DFT results

Crystal	Space group	Theory	V/N [Å³ per atom]
BeCdSeTe	#160	PBE	21.4